Sc$_{3}$InAl$_{2}$N$_{6}$ [Amm2, #38], uniaxially strained by -1.2% along [010] by hybrid DFT (HSE06) → calculated lowest direct band-gap energy E$_{dir}$ 1.883 eV, strain energy E$_{s}$ 1.517 meV atom⁻¹, longitudinal stress in uniaxial tension (+) or compression (−) -3.707 GPa
ZrPt6Ag [P4/mmm], -1.2% biaxial strain in the (001) plane by WC → N(E) within ~0.2 eV of E$_{F}$ 0.835 states/eV per atom